DFT results

r²SCAN predicts that Cd<sub>2</sub>B<sub>2</sub>O<sub>5</sub> [#2] has an elastic constant (C44) of 39.9 GPa, an elastic constant (C55) of 32.6 GPa, an elastic constant (C66) of 32.6 GPa, an elastic constant (C14) of -5.8 GPa, an elastic constant (C15) of 8.2 GPa and an elastic constant (C16) of -7.8 GPa.

r²SCAN predicts that PtCu<sub>4</sub>Zn<sub>4</sub> [#139] has a nearest neighbours (Cu–Cu) of 2.52 Å, a nearest neighbours (Zn–Zn) of 2.58 Å and a nearest neighbours (Pt–Zn) of 2.65 Å.

HSE predicts that RbSrMnBr5 [C2/c] has a computed least direct gap of 4.96 eV.

r²SCAN gives Y<sub>2</sub>Fe<sub>7</sub> [#166] (remark: metallic, and in good metals electrons carry most of the heat) a bulk over shear modulus of 2.01, a longitudinal sound speed of 5.17 km/s, a transverse sound speed of 2.83 km/s, a mean sound speed of 3.15 km/s, a Debye temperature of 376 K and a minimum lattice thermal conductivity of 0.97 W/(m K).

r²SCAN gives Y<sub>5</sub>AsSe<sub>4</sub> [#71] an absorption of a small sphere in water (400 to 700 nm) of 35 μm²/μm³ and an absorption of a small sphere in water (700 to 1350 nm) of 12 μm²/μm³.

r²SCAN predicts that NiPd<sub>6</sub>Zn<sub>2</sub> [#136] has an electrons per atom (filled shells, Ni 3d) of 8.7, a band centre from the Fermi level (filled shells, Ni 3d) of -2.26 eV, an electrons per atom (filled shells, Pd 4d) of 9.5, a band centre from the Fermi level (filled shells, Pd 4d) of -2.67 eV, an electrons per atom (filled shells, Zn 3d) of 10 and a band centre from the Fermi level (filled shells, Zn 3d) of -7.02 eV.

r²SCAN predicts that Sc<sub>4</sub>RuAl [#216] has an interband ε2 (3 eV) of 13 and an interband ε2 (5 eV) of 6.5.

r²SCAN predicts that K<sub>3</sub>Ti<sub>2</sub>NbO<sub>8</sub> [#164] has a computed least direct gap of 3.23 eV.

r²SCAN predicts that Mg<sub>14</sub>ZrBi [#187] has an electrons outside the atoms per formula unit of 0.18.

r2SCAN+rVV10 gives LaMg<sub>2</sub>Sb<sub>2</sub> [#164] a mean Bader charge (La) of 1.46 e, a mean Bader charge (Mg) of 1.55 e and a mean Bader charge (Sb) of -2.28 e.

r²SCAN predicts that Mg2HfNb3N6 [C2/m] has a nearest neighbours (Nb–N) of 2.12 Å, a nearest neighbours (Mg–N) of 2.16 Å and a nearest neighbours (Hf–N) of 2.19 Å.

r²SCAN predicts that LaGeS3 [P21/c] has a nearest neighbours (Ge–S) of 2.19 Å and a nearest neighbours (La–S) of 2.91 Å.